Calculated properties

| formula | symmetry | method | energy at which direct absorption first reaches 1 per micrometre [eV] | calculated onset energy in excess of the band gap E_g [eV] | energy at which direct absorption first reaches 10 per micrometre [eV] | α_dir(589 nm) [per μm] | photovoltaic efficiency limit of a 0.5 μm film from direct optical transitions [%] |
|---|---|---|---|---|---|---|---|
| Na2NiO10Si4 | #2 | r2SCAN+U shifted to the HSE06 gap | 5.83 | 1.00 | 6.95 | 0.00 | 0.0 |
| LuO3Rh perovskite | - | r2SCAN shifted to the HSE06 gap | 2.95 | 0.17 | 3.22 | 0.00 | 5.0 |
| CsLi2CeCl6 | R-3 | r2SCAN+U shifted to the HSE06 gap | 6.27 | 1.42 | 7.90 | 0.00 | 0.0 |
| BMgO4V | #63 | r2SCAN+U shifted to the HSE06 gap | 3.45 | 0.12 | 4.78 | 0.00 | 1.3 |
| BaNb2O6 | P-31m | r2SCAN shifted to the HSE06 gap | 5.18 | 0.25 | 5.50 | 0.00 | 0.0 |
| Ca2GaSbO6 | P21/c | r2SCAN shifted to the HSE06 gap | 4.63 | 0.35 | 5.02 | 0.00 | 0.0 |
| Ca2YBiO6 | R3 | r2SCAN shifted to the HSE06 gap | 3.98 | 0.17 | 4.15 | 0.00 | 0.0 |
| Li2Na2P2S6 | #12 | r2SCAN shifted to the HSE06 gap | 4.27 | 0.58 | 4.57 | 0.00 | 0.0 |
| (NH4)2MnCl4·2H2O | #121 | r2SCAN+U+rVV10 shifted to the HSE06 gap | 6.09 | 0.87 | 6.84 | 0.00 | 0.0 |
| AlBi3O6 | #36 | r2SCAN shifted to the HSE06 gap | 4.03 | 0.33 | 4.16 | 0.00 | 0.0 |
| NiP2TeO8 | P-1 | r2SCAN+U shifted to the HSE06 gap | 5.01 | 0.19 | 5.66 | 0.00 | 0.0 |
| wolframite-type MgMoO4 | - | r2SCAN shifted to the HSE06 gap | 3.96 | 0.02 | 4.29 | 0.00 | 0.0 |
| FeO9P3 | #2 | r2SCAN+U shifted to the HSE06 gap | 3.63 | 0.16 | 3.83 | 0.00 | 0.8 |
| F4MgMn | #14 | r2SCAN+U shifted to the HSE06 gap | 6.74 | 1.18 | 7.29 | 0.00 | 0.0 |
| Ge2NbO8Y | #119 | r2SCAN shifted to the HSE06 gap | 4.77 | 0.23 | 4.93 | 0.00 | 0.0 |
| C2CoNaO6 | #148 | r2SCAN+U shifted to the HSE06 gap | 4.23 | 0.06 | 4.28 | 0.00 | 0.0 |